Computed values

[r2SCAN+U shifted to the HSE06 gap] triclinic CrTi(PO4)3 (No. 1): refractive index at long wavelengths = 2.53, electronic permittivity = 6.39, refractive index at 589 nm = 1.34, birefringence at long wavelengths = 0.417, birefringence at 589 nm = 0.064, onset of direct absorption at 1 per μm = 1.08 eV
[DFT (r2SCAN)] trigonal TlPdGaF6 (No. 149): distance to the next valence band of its spin = 0.02 eV
[r2SCAN+rVV10] monoclinic AgCu2PdCl8 (No. 10): volume = 22.5 Å³/atom
[DFT (r2SCAN)] tetragonal MgRh2In (No. 123): field gradient Vzz (In) = 3.87 ×10²¹ V/m², field gradient's asymmetry (In) = 0.00, quadrupole coupling size (In) = 72.3 MHz, highest NQR line (In) = 12.0 MHz
[DFT (r2SCAN)] orthorhombic SrMnN3 (No. 63): field gradient Vzz (Sr) = 3.10 ×10²¹ V/m², field gradient's asymmetry (Sr) = 0.21, quadrupole coupling size (Sr) = 22.9 MHz, highest NQR line (Sr) = 3.80 MHz, field gradient Vzz (Mn) = -1.96 ×10²¹ V/m², field gradient's asymmetry (Mn) = 0.51
[DFT (r2SCAN)] tetragonal Y2MgPd (No. 123): resistivity times mean free path along worst axis = 22.0 ×10⁻¹⁶ Ω m²
[GW (G₀W₀@r2SCAN)] tetragonal AgCuHgSiS4 (No. 82): quasiparticle weight at valence top = 0.71, quasiparticle weight at conduction bottom = 0.78
[DFT (r2SCAN)] tetragonal YCu6Si2 (No. 123): wavelength (dip in reflectance) = 430 nm, reflectance (dip in reflectance) = 45 %
[r2SCAN+U] monoclinic La2ZnMnO6 (No. 12): mean Bader basin volume (La) = 17.4 Å³, mean Bader basin volume (Zn) = 7.9 Å³, mean Bader basin volume (Mn) = 6.5 Å³, mean Bader basin volume (O) = 11.5 Å³
[DFT (r2SCAN)] monoclinic La(OH)2I (No. 11): electron mass (along b) = 1.4 m_e, electron mass (at 15° from the normal to the ab plane) = 2.5 m_e, electron mass (at 15° from a) = 10 m_e
[DFT (r2SCAN)] Ta4NbMn (P4/mmm): reflectance (450 nm) = 55 %, reflectance (550 nm) = 57 %, reflectance (633 nm) = 58 %, reflectance (650 nm) = 58 %
[DFT (r2SCAN)] monoclinic CsRbTl2F4 (No. 10): nearest neighbours (Tl–F) = 2.78 Å, nearest neighbours (Rb–F) = 2.85 Å, nearest neighbours (Cs–F) = 2.92 Å